Computed values

## perovskite-phase BaZrO3 with Zr and O vacancies (1 and 2, respectively, per 8 formula units), lowest-energy configuration found, zero stress, space group Pm, pseudocubic axes with a ≤ b ≤ c
GGA-PBEsol results
remark: the same calculation in PBEsol on the r2SCAN+rVV10 structure missed its lab check; its symmetry isn't settled
optical dielectric constant ε_opt (E ∥ a): 4.62
ε_∞ (E ∥ b): 4.63
ε^∞_cc: 4.63